Computed values

Ti₂Pt₂SiGe (P4̄m2, #115)
functional: vdW-DF-C09
calculated band gap: 0.89 eV

TiSiO₄ (C222₁, #20)
functional: WC
calculated band gap: 4.09 eV

FrCs4HBr4 (I4/m), +1.5% uniaxial strain along [100]
functional: HSE
calculated band gap: 3.76 eV

Sr2CdO3 (Immm), on the lattice of Ca2CdO3
functional: MN12-SX
calculated band gap: 3.89 eV

full-Heusler TaFe₂Al, (110) biaxial strain, ε∥ = +2.4%, ε⊥ = 0
functional: HSE
calculated band gap: 1.61 eV

NaIF2 (P63/mmc)
functional: HSE12
calculated band gap: 2.24 eV

CdMnCr₄Se₈ (F4̄3m, #216), keeping the MgMnCr₄Se₈ lattice
functional: mBEEF
calculated band gap: 0.77 eV

LaTaN₂Se (P4mm, #99)
functional: HSE
calculated band gap: 1.33 eV

Sr₂Ga₃Al₄Si (P4̄m2, #115)
functional: HSE
calculated band gap: 0.00 eV

Sc2YAl2N5 (R3m)
functional: r2SCAN0
calculated band gap: 2.15 eV

Zn2HgSnS4 (Pmm2)
functional: HSE
calculated band gap: 0.00 eV

TiO₂ (P3̄m1, #164)
functional: r2SCAN+D3(BJ)
calculated band gap: 2.92 eV
experiment: TiO2 (phase not stated): band gap 3.0 eV (298 K)